Calculated properties

HSE06 (relaxed in HSE06) gives interstitial O in amorphous In-Ga-O with an In/Ga atomic ratio of 1/5 (mean over sites) (remark: a learned potential made the glass; not checked against measurements; a lower hop is often missed) a lowest single-hop barrier (charge -2, the spare oxide ion moves on) of 0.89 eV.
DFT (r2SCAN) predicts that a N–Ta defect pair (N_{O}–Ta_{Sn}) in cassiterite (tin dioxide) (charge 0, Cs symmetry, local vibrational mode: the only one) has a KE(defect N)/KE(mode) of 0.79, a kinetic energy fraction of the mode localized on an O atom near the defect of 0.06 and an inclination to the c axis of the motion of the nitrogen atom in the defect of 58 degrees.
harmonic transition-state theory on optB88-vdW//rev-vdW-DF2 predicts that the surface step Co(CO)3(NO)(ads) → Co(CO)3(ads) + NO(ads) on Co/Si-terminated CoSi(100) with a preadsorbed CO coverage of 3.4 nm⁻² (1.17 nm² cell) (remark: the same calculation in rev-vdW-DF2 missed its lab check on clean surfaces' barriers; an adsorbed state may be short-lived; it may split as it lands; the barrier may be too high, as the path starts above the reactants' lowest state; may be too fast, as any rise to the separated fragments isn't counted) has a log₁₀ of the forward rate constant k_f (s⁻¹) at 200 °C of 7.6, a log₁₀ of the forward rate constant k_f (s⁻¹) at 300 °C of 8.5 and a log₁₀ of the forward rate constant k_f (s⁻¹) at 400 °C of 9.1.
HSE06-D3(BJ)//r2SCAN+rVV10 with a CCSD(T) cluster correction gives the etch step (*O)SiCl3 + HCl(g) → *OH + SiCl4(g) (HCl breaking the last Si-O back bond; once the site has reacted with 1 HCl) on α-quartz SiO2(0001) with 9.7 geminal silanols per nm² (1.44 nm² cell) (remark: not checked against measurements) a ΔE_ads prior to reaction (< 0 when bound) of -0.34 eV, an E(separated products) − E(separated reactants) of 0.16 eV, a reaction energy ΔE_r (free reactants to adsorbed products, desorption excluded) of -0.39 eV and a desorption energy E_des of the volatile product of 0.55 eV.
DFT-PBEsol gives the band of the Si-N stretch of NH2 bonded to Si (mixed with the wag of NH2 bonded to Si; the lower in wavenumber of 2 such; one mode per cell) at the reacting site before the step N-H* + SiMe3(NMe2) → N-SiMe3* + HNMe2 on a-Si3N4 with 4.3 NH2 sites/nm² and 4.3 NH sites/nm² (1.2 nm² cell) (remark: one small patch, and a learned potential made the glass) an average length of the stretching bonds of 1.748 Å.
TASK on r2SCAN geometries gives AlSb (F-43m) with a substitutional carbon concentration of 1.1×10²¹ cm⁻³ (6.25% of the antimony sublattice) (periodic array of neutral dopants, at the undoped r2SCAN+rVV10 lattice, no spin-orbit coupling) (remark: not checked against measurements) a band velocity at the Fermi surface normalized to the undoped band's (corrected for the dopant array's band folding) of 0.99, a fraction of spectral weight remaining in the unfolded band at the Fermi surface (FS) of 80 %, a C band character at E_F of 0.6 % and a percentage contribution of the replaced atom to the undoped band at the Fermi level of 5.4 %.
ωB97X-D3(BJ) gives the transition state of the gas-phase oxidative addition Ru(cod)(CO)2 + SiH2Cl2 → RuH(SiHCl2)(cod)(CO)2 (singlet path; cod: 1,5-cyclooctadiene) a length of the breaking Si–H bond of 1.47 Å, a bond order (Mayer) of the Si–H bond undergoing cleavage of 0.92, a length of the developing ruthenium–silicon bond of 3.55 Å, a Mayer bond order of the developing ruthenium–silicon bond of 0.07, a length of the developing ruthenium–hydrogen bond of 3.20 Å and a Mayer bond order of the developing ruthenium–hydrogen bond of 0.00.
hybrid DFT (HSE06) gives Ge on Si's site next to a vacancy of C in 4H-SiC (P63mc) (on the hexagonal site of Si and the quasi-cubic site of C, net spin 1 μB at charge +1 and 0 μB at charge 0) (remark: such values missed their lab check) an emission bandwidth at 0 K for electron capture by a center of charge +1 of 0.38 eV and an emission linewidth at 0 K for hole capture by the 0 charge state of 0.41 eV.
hybrid DFT (HSE06) gives an O atom (bonded to 3 Zn at 1.96 to 2.04 Å and 1 In at 2.14 Å; 2.9 Å from the defect's centre; 2.8 Å into the amorphous InGaZn4O7 from the interface) at an O vacancy with added N (charge 0; spin moment 1 μB; 2.2 Å into the amorphous InGaZn4O7 from the interface) in a stack of non-crystalline Al2O3 layer over a non-crystalline InGaZn4O7 underlayer (remark: one small model of the interface) a ground-state IAO charge of O of -1.23 e.
r2SCAN molecular dynamics gives the recoil ejection of H from the surface of reconstructed a-InGaZnO4 surface with OH (kick along the outward normal to the H atom, which has 1 H-O bond to the surface and is outermost, 1.16 nm² cell at 0 K) (remark: not checked against measurements; a weaker kick sends it skimming sideways, and might free it in the end; a learned potential made the glass) an E_th for recoil ejection of 5.89 eV and a minimum recoil energy for ejection over the removal energy at frozen geometry of 1.15.
RPBE gives ZrN (Fm-3m) (in compression along [100], other stresses relaxed) a σ_true (compression positive) at compressive strain ε = 12% of 112.0 GPa.
hybrid DFT (HSE06) gives a single arsenic vacancy near the interface of fully strained In0.5Ga0.5P on (001)-oriented GaAs (4.9 Å into the GaAs from interface 1, at a site bonded to 4 Ga) (remark: one site in one model; a metastable level; this method missed its lab check) a (+1/0) charge transition level above the VBM of In0.5Ga0.5P of 1.11 eV, an energy from the +1/0 defect transition level up to the In0.5Ga0.5P CBM of 0.65 eV, a (0/-1) charge transition level above the VBM of GaAs of 0.65 eV, an energy from the 0/-1 defect transition level up to the GaAs CBM of 0.60 eV, a (0/-1) charge transition level above the VBM of In0.5Ga0.5P of 1.00 eV and an energy from the 0/-1 defect transition level up to the In0.5Ga0.5P CBM of 0.75 eV.
hybrid DFT (HSE06) gives near-interface O vacancy in HfO2/Ge(001) (0.4 Å into the amorphous HfO2 from interface 1, the upper (001) face of Ge against HfO2, at a site bonded to 2 Ge + 1 Hf) (remark: one site in one model; one charge is only metastable; includes a wider rearrangement of the stack; the carrier is trapped on other atoms nearby; this method missed its lab check; includes rebonding) a ΔQ (+1/0) of 36.9 amu^½ Å.
rev-vdW-DF2//r2SCAN+rVV10 predicts that the ligand transfer F* + Ga(CH3)3 → CH3* + GaF(CH3)2, which hands CH3 to a top Li atom (originally bonded to 5 F) on LiF (100) surface (1.18 nm² cell) (remark: not checked against measurements) has a ΔE_ads before reaction (negative if bound) of -0.55 eV.
r2SCAN+rVV10 on rev-vdW-DF2 geometries predicts that an ordered monolayer of the carboxylic acid C7HF5O2 (R-COOH → RCOO* + ½ H2, R = pentafluorophenyl) on clean Co(0001) single-crystal surface (2.72 molecules per nm², 1 per cell) (remark: this kind of calculation missed its lab check; such changes were mostly too negative) has a work function shift relative to the uncoated surface of -0.15 eV.
DFT (r2SCAN) predicts that an O atom (bonded to 3 In and 1 Zn; 2.97 Å from the defect) at two interstitial H from a split H2 (charge 0; as one H on metal and a hydroxyl; the metals nearest to either H are Zn at 1.8 Å, In at 2.0 Å, Zn at 2.5 Å, In at 2.6 Å and In at 2.6 Å) in a-InZnO (In:Zn = 2:1) (remark: such values missed their lab check; a learned potential made the glass) has an oxygen-17 quadrupolar coupling C_Q of -2.25 MHz and an EFG asymmetry parameter η of 0.43.
ωB97M-V/SMD//B3LYP-D4 predicts that the reaction of the HF2⁻ anion with Ga(OH)F(H2O)–NHGa(OH)2(H2O) (model compound for GaN) that cleaves the Ga–N linkage in water (3 further explicit waters, etchant at 1 mol/L, a path on which the metal first binds the new group) (remark: this method missed its lab check; the metal has fewer neighbors than in many solids, so may react far more easily than its film; the metal may hold too few waters; ωB97M-V's barriers on metals are below measured ones; forms with a further bridge, which can be much lower, were left out) has a gas-phase electronic energy component of the Gibbs free energy of activation at 25 °C of 91.1 kJ/mol, an implicit solvation contribution to the free energy barrier at 25 °C of -15.2 kJ/mol, a ZPE contribution to ΔG‡ at 25 °C of -7.7 kJ/mol, a thermal enthalpy contribution to the Gibbs free energy of activation at 25 °C of -0.1 kJ/mol and a −TΔS contribution to ΔG‡ at 25 °C of -0.7 kJ/mol.
LAK ΔSCF on r2SCAN geometries gives an In atom (with a share of the trapped electrons; neighbours O at 2.15, 2.31, 2.32, 2.51, 2.55 and 2.65 Å; nearest metal In at 2.95 Å; 2.65 Å from the defect) at interstitial H (charge -1; as a hydroxyl; nearest metals Ga at 2.4 Å, Ga at 2.5 Å, Zn at 2.5 Å, In at 2.7 Å and In at 2.7 Å) in amorphous In-Ga-Zn-O (In:Ga:Zn = 3:2:1) (remark: not checked against measurements; a learned potential made the glass; it may ionize in a larger cell; metals trap two of the electrons, and in HSE06 such forms are almost never as stable as charge +1; without the cell's charged background, about 0.2 eV higher per unit of positive charge) a core-electron binding energy shift ΔCEBE of In 3d from the In mean in the defect-free film of -0.45 eV.
DFT-PBEsol gives zirconium diffusion along the coincidence-site-lattice interface between rhodium (111) and titanium-terminated TiN(111) (matched at 16:13 surface cells, rotated by 13.9°, TiN strained by -0.4% and -0.4%) (remark: the same calculation in r2SCAN missed its lab check; an idealized interface; metastable, as the host can rebuild around the defect) a ΔE_seg (reference: most stable solute site in bulk Rh, negative = segregation favored) of -0.02 eV.
LC-ωPBE-D3(BJ)/SMD//B3LYP-D4 gives HF attack on a Ti(OH)2F-OTi(OH)3 cluster representing TiO2 with Ti–O bond rupture in aqueous medium (3 further explicit waters, etchant at 1 mol/L, a path on which the metal first binds the new group) (remark: this method missed its lab check; the metal has fewer neighbors than in many solids, so may react far more easily than its film; the metal may hold too few waters; ωB97M-V's barriers on metals are below measured ones; forms with a further bridge, which can be much lower, were left out) a decadic logarithm of the Eyring–Polanyi rate per bond in s⁻¹ at 25 °C with etchant at 1 mol dm⁻³ of 5.7.
LAK on r2SCAN geometries gives an In atom (bonded to 6 O; 3.64 Å from the defect) at interstitial H (charge -1; as a hydroxyl; nearest metals In at 2.5 Å, In at 2.7 Å, In at 2.8 Å, Ga at 2.8 Å and Ga at 2.9 Å) in amorphous In-Ga-Zn oxide (In:Ga:Zn = 10:1:1) (remark: such values missed their lab check, which had only other elements; a learned potential made the glass; it may ionize in a larger cell; metals trap two of the electrons, and in HSE06 such forms are almost never as stable as charge +1) a quadrupole coupling constant C_Q of ¹¹⁵In of -98 MHz.
PBE0-D3(BJ)/SMD//B3LYP-D4 gives the wet-etch step in which HF and H3O⁺ in water jointly break the Si-O bond of the SiGe cluster model SiH2(GeH3)-OH (3 further explicit waters, etchant at 1 mol/L, its parts already together, associative path) (remark: this method missed its lab check; the change with temperature is unreliable) a base-10 logarithm of the per-bond Eyring rate in s⁻¹ at 80 °C and a pre-associated etchant concentration of 1 mol L⁻¹ of 4.5.
CCSD(T)//ωB97X-D3(BJ) gives the process e⁻ + SnF4(C2H4) → SnF4⁻ + C2H4 (DEA, gas phase) (remark: not checked against measurements) a 0 K thermochemical limit for the reaction of -2.03 eV.
PBEsol + non-self-consistent spin-orbit coupling on rescaled r2SCAN geometries predicts that an isolated 2.29 nm thick (110) slab of cubic platinum dialuminide (PtAl2) (No. 225) (11 atomic layers, 300 K, current along [1-10]) (remark: not checked against measurements) has a ballistic conductance per unit width of 18.8 G₀/nm, a ballistic conductance normalised to cross-sectional area of 0.636 ×10¹⁵ S/m², a ballistic conductance per area normalized to the bulk value of 0.743 and a conductivity normalised by its bulk value at the same constant τ of 0.534.
PBEsol on rescaled r2SCAN geometries predicts that the W-F complex (substitutional W and off-center substitutional F on two Mo sites) in cubic molybdenum (Mo) (No. 229) (108-site supercell, 4.58 Å apart, on lattice sites 4.46 Å apart, sharing 1 host neighbour, F beside 5 Mo) (remark: the same calculation in r2SCAN missed its lab check on indium's pairs in Cu and Ag; may include binding to the vacancy beside F) has a binding energy of the complex (positive if association is favoured) of 0.008 eV.
r2SCAN+rVV10 predicts that one Sc atom on free-standing pristine monolayer 1T-HfS2 (where it lands) (remark: this method missed its lab check) has an absolute out-of-plane displacement from the sheet mid-plane of 2.55 Å.
HSE06 on r2SCAN geometries predicts that an O atom (neighbours Ga at 1.86 Å (which has 4 O), In at 2.03 Å (4 O), Zn at 2.07 Å (4 O); 2.88 Å from the defect) at an O vacancy (charge +2; the missing O was bonded to 4 In; nearest metals In at 2.2 Å, In at 2.5 Å, In at 2.6 Å, In at 2.7 Å and In at 3.1 Å) in amorphous In-Ga-Zn-O (In:Ga:Zn = 3:1:1) (remark: such values missed their lab check; a learned potential made the glass) has an oxygen-17 quadrupolar coupling C_Q of 4.45 MHz and an EFG asymmetry parameter η of 0.83.
RPBE//rev-vdW-DF2 gives the reaction Mo(NH2)Cp2* + H* → Mo(NH2)(Cp)* + CpH* on Mo/N-terminated β-Mo2N(001) (remark: this method puts whole depositions too far uphill; an adsorbate's ring lies on the surface, and has nearly left its metal) a reaction energy at infinite separation of the adsorbed species of -0.96 eV.
optB88-vdW//rev-vdW-DF2 predicts that the reaction SiHCl3* → SiCl3* + H* on Ru/Si-terminated CsCl-type RuSi(110) precovered with 12.3 O per nm² (0.97 nm² cell) (remark: the same calculation in rev-vdW-DF2 missed its lab check on clean surfaces' barriers; the layer has a lower arrangement that the search missed; the barrier may be too high, as the path starts above the reactants' lowest state; the surface itself rearranges; counts from the reactant's rearranged layer; the top may be too high, as its layer is in a higher form than the reactant's; the search may have missed a lower arrangement of the layer; may include a further rebuilding of the surface; the clean surface's value is doubtful) has an E_TS(covered) − E_TS(clean), both relative to the gas phase of 1.78 eV.
r2SCAN+rVV10//rev-vdW-DF2 gives H transfer from adsorbed CH3CHNCH3 to the Ni/Si-terminated NiSi(010) surface (unit cell with b < a < c) to give CH3CNCH3* and H* (remark: not checked against measurements) a reaction energy at infinite separation of the adsorbed species of -0.03 eV.
HISS predicts that a Sc–vacancy defect pair (Sc_{Hf}–V_{O}) in monoclinic hafnium oxide (on the O site with 3 Hf neighbours at a mean 2.08 Å, net spin 1 μB at charge +2 and 0 μB at charge +1) has a ΔQ (+2/+1) of 3.35 amu^½ Å and a maximum atomic displacement between charge states +2 and +1 of 0.24 Å.
DFT (r2SCAN) gives a periodically ordered alloy containing 1 Mn_In per 8 In lattice sites in indium phosphide (InP) (No. 216) (neutral In7MnP8 cell of symmetry F-43m, in tension along [111], other stresses relaxed) a magnetic moment per 16-atom cell at 0% tensile strain of 4 Bohr magnetons, a magnetic moment per 16-atom cell at 1% tensile strain of 4 Bohr magnetons, a magnetic moment per 16-atom cell at 2.5% tensile strain of 4 Bohr magnetons, a magnetic moment per 16-atom cell at 5% tensile strain of 4.01 Bohr magnetons, a magnetic moment per 16-atom cell at 7.5% tensile strain of 4.04 Bohr magnetons and a magnetic moment per 16-atom cell at 10% tensile strain of 4.08 Bohr magnetons.